Within r²SCAN, the (210) surface of LuMgAu2Sn2 (P-4m2) is found to have a work function φ of 4.03 eV.

Zr₃O₂(0001) (#167) was studied in r²SCAN, where its work function φ equals 4.10 eV.

Within r²SCAN, the (110) surface of Fe3Pt (Pm-3n) is found to have a work function φ of 3.82 eV.

Within r2SCAN+rVV10, PdTa₂Se₆(2 0 1̄) (#12) is found to have a work function φ of 5.25 eV.